ScCd7 (space group Cmcm, no. 63) by r2SCAN meta-GGA -> C_abs/V of a small sphere in water (400–700 nm) 11 μm²/μm³, C_abs/V of a small sphere in water (700–1350 nm) 3.6 μm²/μm³
La2PdPtAu (space group P2_1/m, no. 11) by r2SCAN meta-GGA -> C_abs/V of a small sphere in water (400–700 nm) 17 μm²/μm³, C_abs/V of a small sphere in water (700–1350 nm) 7.0 μm²/μm³
HoCu2Si2 (space group I4/mmm) by r2SCAN meta-GGA -> C_abs/V of a small sphere in water (400–700 nm) 15 μm²/μm³, C_abs/V of a small sphere in water (700–1350 nm) 6.4 μm²/μm³
ordered Mg0.5Zn0.5Zr2 (space group P4/mmm, no. 123) by r2SCAN meta-GGA -> C_abs/V of a small sphere in water (400–700 nm) 14 μm²/μm³, C_abs/V of a small sphere in water (700–1350 nm) 4.3 μm²/μm³